Calculated properties

## YbAl2 (Fd-3m), Cd substituting for Al, 1 in 16
PBEsol results
electronic density of states near the Fermi level (within about 0.4 eV): 3.158 states/eV per atom

## Ag6InSn (#187), neutral Sn_{i} center, supercell of 24 atoms
r²SCAN results
remark: doubtful
electronic density of states near the Fermi level (within about 0.4 eV): 0.258 states/eV per atom

## La3Pd2Sn4 (#12)
PBEsol results
electronic density of states near the Fermi level (within about 0.4 eV): 0.603 states/eV per atom

## Ag3Cu (#129)
r²SCAN results
electronic density of states near the Fermi level (within about 0.4 eV): 0.275 states/eV per atom

## Pd5HgSe (#123)
HSE06 results
electronic density of states near the Fermi level (within about 0.4 eV): 0.245 states/eV per atom

## Co5Al4Ge (#123), Au_{Co} center (site 2 of 3), on 1 of 20 sublattice sites
r²SCAN results
remark: doubtful
electronic density of states near the Fermi level (within about 0.4 eV): 0.315 states/eV per atom
near-EF spin polarization: 35.46 %
total spin moment per cell: 8.541 μB
largest atomic spin magnetic moment: 0.907 μB

## Ti5Sn3 (#193), Pb_{Ti} center (8-fold site), on 1 of 20 sublattice sites
r²SCAN+rVV10+SOC results
electronic density of states near the Fermi level (within about 0.4 eV): 0.856 states/eV per atom

## rock-salt TiC (#225), Cl_{C} center, on 1 of 27 sublattice sites
r²SCAN results
electronic density of states near the Fermi level (within about 0.4 eV): 0.183 states/eV per atom

## Fe2CoPt3 (#123)
WC results
electronic density of states near the Fermi level (within about 0.4 eV): 0.936 states/eV per atom
near-EF spin polarization: -45.04 %
largest atomic spin magnetic moment: 2.913 μB

## La2Rh3Ge (#166), In_{Ge} center, on 1 of 4 sublattice sites
optB88-vdW results
electronic density of states near the Fermi level (within about 0.4 eV): 0.520 states/eV per atom

## Mn3GeC (R-3m), Pb substituting for Ge, 1 in 7
LDA results
electronic density of states near the Fermi level (within about 0.4 eV): 0.819 states/eV per atom
near-EF spin polarization: -32.50 %
total spin moment per cell: 67.84 μB
largest atomic spin magnetic moment: 3.445 μB

## HfTi4N4 (#87)
r²SCAN results
electronic density of states near the Fermi level (within about 0.4 eV): 0.450 states/eV per atom

## V4PS8 (#216)
HSE06 results
electronic density of states near the Fermi level (within about 0.4 eV): 0.186 states/eV per atom
near-EF spin polarization: -43.58 %
largest atomic spin magnetic moment: 0.987 μB

## Ba3LaAu4 (P4/mmm), neutral Au-on-La antisite, 32-atom cell
HSE06 results
electronic density of states near the Fermi level (within about 0.4 eV): 0.652 states/eV per atom

## TiW7 (#115)
PBEsol results
electronic density of states near the Fermi level (within about 0.4 eV): 0.652 states/eV per atom

## TaPd (#129), Ca_{Ta} center, on 1 of 16 sublattice sites
r²SCAN+SOC results
electronic density of states near the Fermi level (within about 0.4 eV): 0.469 states/eV per atom

## La2Zn4Ga3Sn (#115), neutral Vac_{Zn} center (site 3 of 3), supercell of 30 atoms
r²SCAN+SOC results
electronic density of states near the Fermi level (within about 0.4 eV): 0.302 states/eV per atom

## Y2Pt5Si2 (#123), Ti_{Y} center (12-fold site), on 1 of 8 sublattice sites
r²SCAN results
electronic density of states near the Fermi level (within about 0.4 eV): 0.398 states/eV per atom

## Sc8Fe2InGa5 (#139)
HSE06 results
electronic density of states near the Fermi level (within about 0.4 eV): 0.276 states/eV per atom

## CaMg6Y (#187), neutral Vac_{Mg} center (site 2 of 2), supercell of 48 atoms
HSE03 results
electronic density of states near the Fermi level (within about 0.4 eV): 0.605 states/eV per atom

## Sr4Zn2AlSi5 (#187), Hg_{Zn} center, on 1 of 6 sublattice sites
r²SCAN+SOC results
remark: doubtful: the cells may differ in a second way, such as a distortion that only some of them made, so their differences needn't come from the stated change
electronic density of states near the Fermi level (within about 0.4 eV): 0.349 states/eV per atom

## W2ReMoSn2 (#63)
r²SCAN results
electronic density of states near the Fermi level (within about 0.4 eV): 0.407 states/eV per atom
ΔE_mix vs. I4/mmm WMoSn and I4/mmm WReSn: -12.55 meV atom⁻¹

## In3AlPSb3 (#160), Bi_{Sb} center (next to 1 Al and 3 In), x_Bi = 16.7%
r²SCAN+rVV10 results
electronic density of states near the Fermi level (within about 0.4 eV): 0.043 states/eV per atom

## Mg2HfPd9 (#123), neutral Vac_{Pd} center (site 2 of 4), supercell of 48 atoms
r²SCAN+SOC results
electronic density of states near the Fermi level (within about 0.4 eV): 0.713 states/eV per atom